Calculated properties

compound & space group & case & method & remark & result \\
\hline
Cs4TeHI & I4mm & neutral Cs monovacancy (V_Cs) (next to 2 H), supercell of 35 atoms & DD-RSH-CAM & doubtful: the k-mesh, or the interpolation on it, may be too coarse & computed largest spacing between adjacent energy levels near the Fermi level 2.946 eV \\
Ga4NPAs2 & I-42m & - & DFT-PBEsol & - & incompressibility 90 GPa \\
PbZr2Ba3O9 & P-3m1 & Zr-site Sc (Sc_Zr), sublattice concentration 1/6 & r2SCAN+rVV10 & - & M_tot per cell 1 μB; maximum site-projected spin moment 0.077 μB \\
(110) NiIrY2 surface & Fm-3m & 7.1-Å-thick slab & DFT-PBEsol & - & E_surf 1.39 J/m^2 \\
MgNi3 & P-4m2 & neutral Ni vacancy (16-fold site), 24-atom cell, Mg-rich & DFT-r2SCAN & - & ΔEf 0.92 eV \\
Nb3Se2 & I4/mmm & - & DFT (LDA) & - & ΔHf -0.65 eV atom⁻¹ \\
(001) CrBr2 surface & P42/mnm & 5.6-Å-thick slab & r2SCAN+rVV10 & - & E_surf 0.60 J/m^2 \\
(001) MoZr2Ge6 surface & C222 & 20.6-Å-thick slab & DFT-PBEsol & - & vacuum work function 3.58 eV \\
Ge5Si7C4 & P1 & - & GFN1-xTB (tight binding) & - & density of electronic states g(E) within roughly 0.4 eV on either side of the Fermi level 0.152 states/eV per atom \\
NbCr2W2 & Cm & - & DFT-PBEsol & - & density of electronic states g(E) within roughly 0.4 eV on either side of the Fermi level 0.580 states/eV per atom; ΔE_mix vs. C2/m Cr3W2 and C2/m Nb3W2 22.39 meV per atom \\
MnFe2Ni & P4mm & - & DFT-r2SCAN & - & magnetization M 2.25 μB/atom \\
HfNb2TiO8 & Cmm2 & (010) surface, 10.1 Å film & DFT-HSE06 & doubtful: the cells may differ in a second way, such as a distortion that only some of them made, so their differences needn't come from the stated change & computed electronic band gap 0.33 eV \\